Relaxed structures from a DFT study of the reaction O-W(NtBu)2(NMe2)* + H2O → O-W(NtBu)2(OH)* + HNMe2 (co-reactant's ligand exchange; following O-H* + W(NtBu)2(NMe2)2 → O-W(NtBu)2(NMe2)* + HNMe2; the grafted W is bonded to two O of the surface) on hydroxylated monoclinic HfO2(-111), with 2.3 terminal OH and 2.3 bridging OH per nm²

They can include metastable forms and reference structures, such as a clean host or a free molecule. Learned potentials proposed many of the starting structures, and made any amorphous part.

A slab (C10H37Hf36N3O79W), relaxed in r2SCAN+rVV10 with the first 45 atoms held:
166
Lattice="11.8704 0 0 -4.9449 11.0328 0 0 0 30" pbc="T T F"
H 5.751 0.775 6.004
H 0.148 4.439 6
H 6.411 8.122 6.001
O 6.536 0.742 6.556
O 0.933 4.409 6.553
O 7.196 8.091 6.554
H 7.313 2.317 6.789
H 1.708 5.995 6.787
H -3.897 9.674 6.787
O 7.827 3.063 7.194
O 2.221 6.74 7.193
O -3.384 10.418 7.194
O 10.59 0.437 7.717
O 4.985 4.115 7.717
O -0.62 7.793 7.717
O 4.18 0.523 7.891
O -1.425 4.201 7.891
O 4.84 7.878 7.891
O 1.743 1.992 8.309
Hf 9.5 2.307 8.263
O 8.008 5.67 8.308
Hf 3.895 5.984 8.263
O 2.403 9.348 8.307
Hf -1.71 9.662 8.263
Hf 6.26 0.164 8.485
O 8.253 0.694 8.528
Hf 3.756 2.563 8.468
Hf 0.655 3.841 8.484
O 2.648 4.372 8.528
Hf -1.849 6.241 8.467
Hf 6.92 7.519 8.484
O -2.957 8.05 8.527
Hf 4.416 9.918 8.467
Hf 0.508 0.409 8.787
Hf 6.774 4.087 8.787
Hf 1.168 7.764 8.787
O 5.817 2.115 9.188
O 0.213 5.793 9.187
O 6.478 9.47 9.187
O -0.555 2.245 9.378
O 5.71 5.923 9.378
O 0.105 9.6 9.378
O 8.502 3.201 9.729
O 2.897 6.879 9.728
O -2.708 10.556 9.728
O 3.705 2.762 10.431
O -1.903 6.457 10.438
O 4.359 10.125 10.434
O 6.616 0.148 10.802
O 1.009 3.832 10.781
O 7.281 7.507 10.804
O 0.206 0.297 10.941
O 6.474 3.977 10.939
O 0.863 7.661 10.951
Hf 5.502 1.973 11.292
Hf -0.121 5.665 11.311
Hf 6.138 9.339 11.304
Hf -0.268 2.281 11.527
Hf 5.999 5.963 11.537
O 4.227 0.415 11.608
O -1.392 4.09 11.579
O 4.878 7.766 11.602
Hf 0.387 9.642 11.611
O 9.63 1.679 11.689
Hf 8.512 3.489 11.746
O 4.019 5.363 11.665
Hf 2.897 7.176 11.747
O -1.585 9.03 11.7
Hf -2.678 10.855 11.743
Hf 8.376 0.109 12.001
Hf 2.76 3.807 11.962
Hf -2.821 7.446 12.005
O 1.779 1.796 12.328
O 8.037 5.468 12.354
O 2.421 9.158 12.36
O 7.231 1.944 12.523
O 1.623 5.63 12.507
O -3.964 9.308 12.508
O 4.565 3.006 12.842
O -1.065 6.633 12.891
O 5.193 10.32 12.862
O -0.249 2.624 13.542
O 5.987 6.221 13.57
O 0.339 9.891 13.651
O 8.798 3.516 13.897
O 3.202 7.18 13.892
O -2.354 10.897 13.937
O 2.433 3.692 14.045
O -3.181 7.338 14.123
O 3.099 11.025 14.103
Hf 1.478 1.703 14.448
Hf 7.734 5.354 14.483
Hf 2.097 9.039 14.488
Hf -3.651 9.335 14.656
O 0.234 0.128 14.801
Hf 7.598 1.934 14.8
Hf 4.502 3.248 14.794
O 0.006 5.064 14.849
Hf 1.994 5.599 14.793
O 6.259 8.752 14.772
O 5.597 1.427 14.855
Hf -1.1 6.844 14.935
Hf 5.116 10.561 14.885
Hf -1.269 3.459 15.016
O 6.52 3.786 15.014
Hf 4.982 7.157 15.017
O 0.916 7.436 14.999
Hf -0.624 10.915 15.253
O 9.686 1.6 15.387
O 4.069 5.266 15.418
O -1.608 8.913 15.438
O 3.232 1.751 15.505
O 9.494 5.283 15.555
O 3.9 8.965 15.556
O 0.394 2.643 16.107
O 6.675 6.389 16.117
O 1.199 10.087 16.076
H 0.933 3.385 16.492
H 7.178 7.127 16.501
H 1.73 10.803 16.508
O 7.448 1.312 16.745
O 1.78 4.897 16.721
O -3.838 9.02 16.724
H 11.194 0.48 17.114
H 6.607 10.006 17.142
O 5.841 10.632 17.09
H 8.291 1.239 17.2
H 2.62 4.825 17.184
N -0.968 7.226 17.393
H 0.759 8.479 17.404
H 3.956 2.5 17.521
W -2.139 8.95 17.531
N -1.296 10.626 17.451
H 5.515 1.613 17.588
H 1.054 6.765 17.778
H -0.788 5.2 17.921
H -2.454 5.809 17.937
C 0.369 7.605 17.921
C 4.592 1.848 18.121
H 1.899 1.508 18.212
C -1.421 6.061 18.17
C 3.822 0.591 18.553
C 2.445 1.048 19.041
H 4.876 2.401 19.019
H 0.297 7.819 18.996
H -1.325 6.258 19.241
H 6.513 8.549 19.19
N -2.71 8.748 19.178
H 0.7 10.738 19.301
H 1.863 0.21 19.42
C -0.301 10.971 19.672
H 2.55 1.79 19.837
H 7.865 6.48 19.775
H 6.967 10.13 19.838
H -0.768 10.052 20.02
C 6.943 9.062 20.053
C -3.521 8.521 20.347
H 4.741 0.622 20.519
C 8.249 7.02 20.642
H -2.649 6.607 20.91
H 6.292 8.896 20.913
H -2.854 10.309 21.402
H 7.566 6.86 21.479
C -2.917 9.233 21.563
H -1.913 8.856 21.768
H -3.54 9.05 22.441

A slab (C10H37Hf36N3O79W), relaxed in r2SCAN+rVV10 with the first 45 atoms held:
166
Lattice="11.8704 0 0 -4.9449 11.0328 0 0 0 30" pbc="T T F"
H 5.751 0.775 6.004
H 0.148 4.439 6
H 6.411 8.122 6.001
O 6.536 0.742 6.556
O 0.933 4.409 6.553
O 7.196 8.091 6.554
H 7.313 2.317 6.789
H 1.708 5.995 6.787
H -3.897 9.674 6.787
O 7.827 3.063 7.194
O 2.221 6.74 7.193
O -3.384 10.418 7.194
O 10.59 0.437 7.717
O 4.985 4.115 7.717
O -0.62 7.793 7.717
O 4.18 0.523 7.891
O -1.425 4.201 7.891
O 4.84 7.878 7.891
O 1.743 1.992 8.309
Hf 9.5 2.307 8.263
O 8.008 5.67 8.308
Hf 3.895 5.984 8.263
O 2.403 9.348 8.307
Hf -1.71 9.662 8.263
Hf 6.26 0.164 8.485
O 8.253 0.694 8.528
Hf 3.756 2.563 8.468
Hf 0.655 3.841 8.484
O 2.648 4.372 8.528
Hf -1.849 6.241 8.467
Hf 6.92 7.519 8.484
O -2.957 8.05 8.527
Hf 4.416 9.918 8.467
Hf 0.508 0.409 8.787
Hf 6.774 4.087 8.787
Hf 1.168 7.764 8.787
O 5.817 2.115 9.188
O 0.213 5.793 9.187
O 6.478 9.47 9.187
O -0.555 2.245 9.378
O 5.71 5.923 9.378
O 0.105 9.6 9.378
O 8.502 3.201 9.729
O 2.897 6.879 9.728
O -2.708 10.556 9.728
O 3.703 2.759 10.432
O -1.904 6.456 10.437
O 4.358 10.122 10.435
O 6.615 0.148 10.802
O 1.009 3.83 10.782
O 7.28 7.508 10.804
O 0.206 0.297 10.94
O 6.474 3.975 10.939
O 0.862 7.662 10.949
Hf 5.502 1.972 11.292
Hf -0.122 5.665 11.311
Hf 6.137 9.339 11.306
Hf -0.267 2.28 11.529
Hf 5.999 5.96 11.534
O 4.227 0.415 11.613
O -1.39 4.089 11.584
O 4.88 7.766 11.609
Hf 0.385 9.642 11.611
O 9.628 1.678 11.683
Hf 8.514 3.488 11.746
O 4.018 5.361 11.663
Hf 2.896 7.176 11.745
O -1.586 9.032 11.699
Hf -2.679 10.857 11.745
Hf 8.377 0.109 12.002
Hf 2.76 3.804 11.964
Hf -2.821 7.447 12.005
O 1.776 1.794 12.336
O 8.04 5.469 12.35
O 2.419 9.158 12.36
O 7.232 1.942 12.524
O 1.624 5.631 12.505
O -3.964 9.311 12.509
O 4.566 3.005 12.841
O -1.065 6.638 12.887
O 5.199 10.33 12.865
O -0.259 2.603 13.545
O 5.986 6.199 13.565
O 0.335 9.889 13.653
O 8.796 3.52 13.896
O 3.2 7.185 13.889
O -2.37 10.893 13.943
O 2.431 3.69 14.046
O -3.182 7.333 14.122
O 3.097 11.017 14.105
Hf 1.468 1.701 14.466
Hf 7.737 5.348 14.481
Hf 2.096 9.041 14.489
O 6.253 8.739 14.736
Hf -3.658 9.33 14.66
Hf 7.598 1.933 14.796
Hf 4.502 3.245 14.793
O 0.004 5.068 14.831
Hf 1.992 5.603 14.785
O 0.228 0.117 14.874
O 5.596 1.423 14.857
Hf -1.101 6.842 14.931
Hf 5.127 10.575 14.889
Hf -1.264 3.455 15.024
O 6.52 3.783 15.018
Hf 4.983 7.149 14.999
O 0.915 7.439 14.998
Hf -0.629 10.913 15.253
O 9.68 1.598 15.369
O 4.068 5.264 15.412
O -1.614 8.909 15.44
O 3.233 1.749 15.504
O 9.495 5.281 15.558
O 3.893 8.958 15.58
O 0.415 2.685 16.087
O 6.67 6.391 16.115
O 1.198 10.09 16.079
H 0.95 3.43 16.473
H 7.182 7.128 16.489
H 1.729 10.81 16.505
O 7.461 1.312 16.746
O 1.779 4.926 16.721
O -3.844 8.993 16.727
H 6.596 9.9 17.135
O 5.703 10.335 17.117
H 8.315 1.278 17.185
H 2.621 4.843 17.177
N -0.96 7.225 17.393
H 0.76 8.486 17.404
H 3.945 2.495 17.521
W -2.14 8.94 17.531
H 5.084 9.673 17.45
N -1.301 10.618 17.451
H 5.505 1.609 17.585
H 1.063 6.773 17.777
H -0.771 5.199 17.917
H -2.439 5.801 17.937
C 0.375 7.61 17.921
C 4.582 1.843 18.118
H 1.88 1.487 18.203
C -1.407 6.057 18.168
C 3.811 0.585 18.551
C 2.432 1.04 19.033
H 4.868 2.394 19.017
H 0.302 7.824 18.996
H -1.309 6.251 19.24
H 6.533 8.418 19.222
N -2.701 8.734 19.182
H 0.693 10.744 19.304
H 1.853 0.203 19.417
C -0.311 10.97 19.672
H 2.534 1.788 19.824
H 7.952 6.434 19.833
H 6.939 10.047 19.79
H -0.772 10.047 20.017
C 6.947 8.99 20.056
C -3.499 8.502 20.359
H 4.725 0.621 20.519
C 8.32 7.005 20.687
H 6.306 8.842 20.928
H -2.564 6.631 20.96
H -2.89 10.332 21.379
H 7.646 6.842 21.53
C -2.92 9.258 21.56
H -1.905 8.916 21.772
H -3.536 9.071 22.441

A slab (C10H37Hf36N3O79W), relaxed in r2SCAN+rVV10 with the first 45 atoms held:
166
Lattice="11.8704 0 0 -4.9449 11.0328 0 0 0 30" pbc="T T F"
H 5.751 0.775 6.004
H 0.148 4.439 6
H 6.411 8.122 6.001
O 6.536 0.742 6.556
O 0.933 4.409 6.553
O 7.196 8.091 6.554
H 7.313 2.317 6.789
H 1.708 5.995 6.787
H -3.897 9.674 6.787
O 7.827 3.063 7.194
O 2.221 6.74 7.193
O -3.384 10.418 7.194
O 10.59 0.437 7.717
O 4.985 4.115 7.717
O -0.62 7.793 7.717
O 4.18 0.523 7.891
O -1.425 4.201 7.891
O 4.84 7.878 7.891
O 1.743 1.992 8.309
Hf 9.5 2.307 8.263
O 8.008 5.67 8.308
Hf 3.895 5.984 8.263
O 2.403 9.348 8.307
Hf -1.71 9.662 8.263
Hf 6.26 0.164 8.485
O 8.253 0.694 8.528
Hf 3.756 2.563 8.468
Hf 0.655 3.841 8.484
O 2.648 4.372 8.528
Hf -1.849 6.241 8.467
Hf 6.92 7.519 8.484
O -2.957 8.05 8.527
Hf 4.416 9.918 8.467
Hf 0.508 0.409 8.787
Hf 6.774 4.087 8.787
Hf 1.168 7.764 8.787
O 5.817 2.115 9.188
O 0.213 5.793 9.187
O 6.478 9.47 9.187
O -0.555 2.245 9.378
O 5.71 5.923 9.378
O 0.105 9.6 9.378
O 8.502 3.201 9.729
O 2.897 6.879 9.728
O -2.708 10.556 9.728
O 3.697 2.76 10.429
O -1.899 6.454 10.442
O 4.36 10.117 10.428
O 6.606 0.149 10.788
O 1.012 3.834 10.791
O 7.286 7.505 10.808
O 0.202 0.291 10.936
O 6.47 3.984 10.941
O 0.865 7.659 10.951
Hf 5.496 1.973 11.284
Hf -0.119 5.666 11.31
Hf 6.153 9.328 11.286
Hf -0.269 2.278 11.527
O 4.222 0.408 11.611
O -1.383 4.088 11.588
Hf 5.996 5.965 11.576
O 4.882 7.77 11.594
Hf 0.382 9.639 11.61
O 9.628 1.682 11.671
Hf 8.51 3.496 11.746
O 4.015 5.364 11.685
Hf 2.91 7.188 11.745
O -1.587 9.02 11.702
Hf -2.682 10.84 11.747
Hf 8.359 0.127 11.963
Hf 2.76 3.797 11.967
Hf -2.824 7.44 12.017
O 1.769 1.775 12.329
O 2.423 9.168 12.344
O 8.044 5.468 12.356
O 7.226 1.957 12.498
O 1.635 5.645 12.52
O -3.975 9.304 12.521
O 4.548 2.986 12.827
O 5.207 10.35 12.828
O -1.052 6.615 12.901
O -0.267 2.581 13.554
O 6 6.241 13.6
O 0.342 9.888 13.648
O 8.814 3.502 13.897
O 3.232 7.244 13.922
O -2.385 10.869 13.95
O 8.043 0.02 14.048
O 2.382 3.652 14.04
O -3.162 7.337 14.122
Hf 1.476 1.673 14.455
Hf 7.725 5.355 14.488
Hf 2.105 9.068 14.476
Hf 2.042 5.61 14.731
Hf -3.664 9.307 14.701
O 5.607 1.394 14.845
Hf 7.595 1.932 14.798
Hf 4.501 3.218 14.775
O 6.236 8.756 14.77
Hf 5.137 10.589 14.783
O 0.225 0.104 14.943
O 0.046 5.057 14.928
Hf -1.075 6.842 14.936
Hf -1.264 3.453 15.025
O 6.525 3.765 14.994
O 0.941 7.442 14.985
Hf 4.971 7.173 15.131
O 4.087 5.189 15.218
Hf -0.634 10.9 15.262
O 9.695 1.585 15.41
O -1.569 8.896 15.447
O 3.229 1.727 15.494
O -2.357 5.277 15.55
O 3.91 9.108 15.566
O 0.428 2.65 16.108
O 6.723 6.363 16.107
O 1.203 10.083 16.089
H 1.016 3.324 16.49
H 1.73 10.812 16.505
H 7.214 7.072 16.557
O 7.446 1.318 16.745
O -3.801 8.851 16.722
O 2.051 5.188 16.78
H 8.301 1.276 17.182
H 1.198 5.317 17.203
H 3.293 6.239 17.195
O 3.968 6.985 17.157
H 3.508 7.816 17.336
N -0.919 7.216 17.418
H 0.737 8.55 17.446
N -1.333 10.626 17.438
H 3.97 2.527 17.485
W -2.138 8.922 17.538
H 5.491 1.581 17.607
H -2.389 5.778 17.915
H 1.845 1.546 18.007
H -0.734 5.186 17.987
H 1.105 6.919 18.021
C 0.347 7.706 18.014
C 4.558 1.851 18.105
C -1.375 6.057 18.193
C 3.727 0.624 18.519
C 2.325 1.109 18.885
H 4.83 2.403 19.008
H 0.186 8.007 19.058
H 1.706 0.288 19.237
N -2.657 8.694 19.199
H -1.331 6.26 19.268
H 6.852 7.511 19.3
H 0.522 10.767 19.448
C 4.447 0.01 19.727
H 2.377 1.872 19.668
H 8.07 6.306 19.743
C 7.543 7.197 20.085
H -1.015 10.156 20.087
H 7.051 9.901 20.184
C -3.341 8.327 20.412
H 4.5 0.738 20.54
C -4.121 9.538 20.94
H 6.964 6.934 20.973
H -1.789 6.99 21.155
H -3.445 10.349 21.211
C -2.34 7.872 21.481
H -1.624 8.665 21.702
H 7.184 9.248 21.827
H -2.87 7.621 22.402

A slab (C10H37Hf36N3O79W), relaxed in r2SCAN+rVV10 with the first 45 atoms held:
166
Lattice="11.8704 0 0 -4.9449 11.0328 0 0 0 30" pbc="T T F"
H 5.751 0.775 6.004
H 0.148 4.439 6
H 6.411 8.122 6.001
O 6.536 0.742 6.556
O 0.933 4.409 6.553
O 7.196 8.091 6.554
H 7.313 2.317 6.789
H 1.708 5.995 6.787
H -3.897 9.674 6.787
O 7.827 3.063 7.194
O 2.221 6.74 7.193
O -3.384 10.418 7.194
O 10.59 0.437 7.717
O 4.985 4.115 7.717
O -0.62 7.793 7.717
O 4.18 0.523 7.891
O -1.425 4.201 7.891
O 4.84 7.878 7.891
O 1.743 1.992 8.309
Hf 9.5 2.307 8.263
O 8.008 5.67 8.308
Hf 3.895 5.984 8.263
O 2.403 9.348 8.307
Hf -1.71 9.662 8.263
Hf 6.26 0.164 8.485
O 8.253 0.694 8.528
Hf 3.756 2.563 8.468
Hf 0.655 3.841 8.484
O 2.648 4.372 8.528
Hf -1.849 6.241 8.467
Hf 6.92 7.519 8.484
O -2.957 8.05 8.527
Hf 4.416 9.918 8.467
Hf 0.508 0.409 8.787
Hf 6.774 4.087 8.787
Hf 1.168 7.764 8.787
O 5.817 2.116 9.188
O 0.213 5.793 9.187
O 6.478 9.47 9.187
O -0.556 2.245 9.378
O 5.71 5.923 9.378
O 0.104 9.6 9.378
O 8.502 3.201 9.728
O 2.897 6.879 9.728
O -2.708 10.556 9.728
O 3.704 2.762 10.432
O -1.904 6.457 10.437
O 4.359 10.125 10.434
O 6.616 0.148 10.802
O 1.009 3.831 10.781
O 7.281 7.506 10.804
O 0.206 0.297 10.941
O 6.474 3.977 10.939
O 0.863 7.661 10.951
Hf 5.502 1.973 11.292
Hf -0.122 5.665 11.311
Hf 6.137 9.338 11.304
Hf -0.268 2.281 11.527
Hf 5.999 5.963 11.537
O 4.227 0.415 11.608
O -1.392 4.09 11.579
O 4.878 7.766 11.602
Hf 0.387 9.642 11.611
O 9.63 1.679 11.688
Hf 8.512 3.489 11.745
O 4.019 5.362 11.665
Hf 2.896 7.176 11.747
O -1.585 9.03 11.699
Hf -2.678 10.855 11.743
Hf 8.377 0.109 12
Hf 2.76 3.807 11.962
Hf -2.82 7.446 12.005
O 1.779 1.796 12.328
O 8.037 5.468 12.354
O 2.421 9.158 12.361
O 7.231 1.944 12.522
O 1.622 5.63 12.507
O -3.964 9.308 12.508
O 4.565 3.006 12.842
O -1.066 6.633 12.891
O 5.193 10.32 12.862
O -0.249 2.624 13.542
O 5.987 6.221 13.57
O 0.339 9.891 13.651
O 8.799 3.516 13.897
O 3.202 7.18 13.892
O -2.354 10.897 13.937
O 2.432 3.692 14.045
O -3.181 7.338 14.123
O 3.099 11.025 14.103
Hf 1.478 1.702 14.448
Hf 7.734 5.354 14.483
Hf 2.097 9.039 14.488
Hf -3.651 9.336 14.656
O 0.234 0.127 14.8
Hf 7.598 1.934 14.8
Hf 4.502 3.248 14.794
O 0.006 5.064 14.85
Hf 1.994 5.599 14.793
O 6.259 8.752 14.773
O 5.598 1.427 14.855
Hf -1.1 6.843 14.936
Hf 5.116 10.561 14.885
Hf -1.269 3.459 15.016
O 6.521 3.786 15.014
Hf 4.981 7.157 15.016
O 0.916 7.436 14.998
Hf -0.624 10.915 15.252
O 9.686 1.6 15.388
O 4.069 5.266 15.418
O -1.609 8.913 15.438
O 3.233 1.751 15.505
O 9.493 5.283 15.555
O 3.899 8.965 15.556
O 0.394 2.643 16.107
O 6.675 6.389 16.118
O 1.2 10.088 16.075
H 0.933 3.385 16.492
H 7.177 7.126 16.501
H 1.731 10.803 16.507
O 7.448 1.311 16.745
O 1.781 4.898 16.722
O -3.838 9.024 16.725
H 11.19 0.48 17.116
H 6.607 10.007 17.141
O 5.84 10.631 17.091
H 8.292 1.239 17.2
H 2.622 4.825 17.183
N -0.968 7.225 17.39
H 0.758 8.48 17.399
H 3.944 2.5 17.529
W -2.138 8.951 17.529
N -1.294 10.627 17.45
H 5.51 1.624 17.569
H 1.054 6.766 17.773
H -0.788 5.2 17.92
H -2.454 5.811 17.941
C 0.369 7.606 17.916
C 4.594 1.851 18.115
H 1.903 1.492 18.25
C -1.42 6.062 18.169
C 3.837 0.587 18.554
H 4.888 2.401 19.012
H 0.298 7.82 18.991
C 2.468 1.036 19.068
H -1.319 6.259 19.24
H 6.509 8.621 19.229
N -2.706 8.748 19.177
H 0.729 10.732 19.266
H 1.9 0.196 19.46
H 7.814 6.506 19.741
C -0.266 10.964 19.655
H 2.585 1.781 19.86
H 7.018 10.176 19.897
H -0.726 10.043 20.007
C 6.969 9.105 20.093
C -3.507 8.519 20.353
H 4.791 0.611 20.503
C 8.222 7.015 20.616
H -2.687 6.568 20.865
H 6.328 8.942 20.961
H -2.776 10.264 21.436
H 7.542 6.856 21.456
C -2.863 9.186 21.573
H -1.866 8.779 21.749
H -3.473 8.998 22.459

A slab (C10H35Hf36N3O78W), relaxed in r2SCAN+rVV10 with the first 45 atoms held:
163
Lattice="11.8704 0 0 -4.9449 11.0328 0 0 0 30" pbc="T T F"
H 5.751 0.775 6.004
H 0.148 4.439 6
H 6.411 8.122 6.001
O 6.536 0.742 6.556
O 0.933 4.409 6.553
O 7.196 8.091 6.554
H 7.313 2.317 6.789
H 1.708 5.995 6.787
H -3.897 9.674 6.787
O 7.827 3.063 7.194
O 2.221 6.74 7.193
O -3.384 10.418 7.194
O 10.59 0.437 7.717
O 4.985 4.115 7.717
O -0.62 7.793 7.717
O 4.18 0.523 7.891
O -1.425 4.201 7.891
O 4.84 7.878 7.891
O 1.743 1.992 8.309
Hf 9.5 2.307 8.263
O 8.008 5.67 8.308
Hf 3.895 5.984 8.263
O 2.403 9.348 8.307
Hf -1.71 9.662 8.263
Hf 6.26 0.164 8.485
O 8.253 0.694 8.528
Hf 3.756 2.563 8.468
Hf 0.655 3.841 8.484
O 2.648 4.372 8.528
Hf -1.849 6.241 8.467
Hf 6.92 7.519 8.484
O -2.957 8.05 8.527
Hf 4.416 9.918 8.467
Hf 0.508 0.409 8.787
Hf 6.774 4.087 8.787
Hf 1.168 7.764 8.787
O 5.817 2.116 9.188
O 0.213 5.793 9.187
O 6.478 9.47 9.187
O -0.556 2.245 9.378
O 5.71 5.923 9.378
O 0.104 9.6 9.378
O 8.502 3.201 9.728
O 2.897 6.879 9.728
O -2.708 10.556 9.728
O 3.7 2.761 10.433
O -1.904 6.46 10.44
O 4.363 10.12 10.43
O 6.608 0.146 10.793
O 1.009 3.831 10.787
O 7.286 7.504 10.799
O 0.206 0.295 10.941
O 6.474 3.98 10.936
O 0.863 7.661 10.951
Hf 5.494 1.974 11.29
Hf -0.125 5.67 11.317
Hf 6.157 9.326 11.287
Hf -0.266 2.28 11.529
Hf 6 5.962 11.535
O 4.225 0.414 11.62
O -1.388 4.088 11.59
O 4.883 7.769 11.601
Hf 0.384 9.639 11.614
O 9.628 1.676 11.678
Hf 8.513 3.487 11.743
O 4.021 5.364 11.67
Hf 2.9 7.177 11.745
O -1.585 9.031 11.702
Hf -2.684 10.849 11.754
Hf 8.359 0.116 11.973
Hf 2.757 3.806 11.968
Hf -2.818 7.451 12.02
O 1.775 1.792 12.341
O 8.042 5.466 12.352
O 2.43 9.156 12.352
O 7.227 1.947 12.506
O 1.628 5.636 12.509
O -3.968 9.304 12.514
O 4.569 3.013 12.839
O 5.202 10.334 12.836
O -1.067 6.639 12.895
O -0.265 2.587 13.549
O 6.003 6.235 13.564
O 0.354 9.888 13.647
O 8.794 3.503 13.898
O 3.217 7.189 13.906
O 2.431 3.689 14.047
O -2.384 10.888 13.956
O -3.182 7.326 14.145
O 3.099 11.029 14.068
Hf 1.466 1.692 14.473
Hf 7.752 5.348 14.473
Hf 2.104 9.045 14.488
Hf -3.646 9.321 14.723
O 5.601 1.423 14.844
Hf 7.6 1.924 14.796
Hf 4.502 3.238 14.791
O 0.007 5.059 14.831
Hf 1.994 5.601 14.794
O 6.267 8.737 14.758
Hf 5.139 10.562 14.792
O 0.212 0.114 14.905
Hf -1.259 3.445 15.031
O 6.527 3.78 15.042
Hf -1.099 6.841 14.955
Hf 4.993 7.162 15.01
O 0.926 7.434 14.998
Hf -0.626 10.91 15.258
O 9.69 1.563 15.386
O 4.071 5.258 15.431
O -1.564 8.91 15.423
O 3.236 1.751 15.495
O 9.5 5.256 15.556
O 3.928 9.014 15.557
O 0.416 2.681 16.093
O 6.618 6.301 16.127
O 1.221 10.092 16.069
H 0.949 3.43 16.477
H 1.743 10.801 16.516
O 1.771 4.918 16.725
H 6.335 5.556 16.67
O -3.773 9.081 16.746
O 7.456 1.341 16.751
H 8.309 1.293 17.19
H 2.607 4.832 17.193
N -0.987 7.21 17.379
H 0.74 8.465 17.396
N -1.249 10.653 17.427
H 5.528 1.681 17.534
H 3.952 2.545 17.498
W -2.116 8.975 17.541
H 1.034 6.758 17.794
H -0.829 5.186 17.933
H -2.488 5.82 17.932
C 0.344 7.597 17.919
C 4.611 1.9 18.081
H 1.915 1.503 18.196
C -1.453 6.058 18.167
C 3.863 0.628 18.521
C 2.487 1.072 19.021
H 4.899 2.451 18.979
H 0.26 7.825 18.991
H 6.593 8.659 19.142
H -1.36 6.266 19.237
N -2.653 8.793 19.201
H 0.759 10.8 19.258
H 1.926 0.232 19.423
C -0.241 11.027 19.636
H 2.594 1.829 19.803
H 7.877 6.559 19.802
H 7.035 10.223 19.83
C 6.992 9.152 20.031
H -0.697 10.106 19.995
C -3.486 8.596 20.359
H 4.803 0.684 20.478
C 8.261 7.099 20.669
H -2.644 6.676 20.945
H 6.313 8.982 20.87
H -2.803 10.384 21.403
H 7.572 6.956 21.503
C -2.888 9.311 21.576
H -1.893 8.919 21.798
H -3.525 9.151 22.448
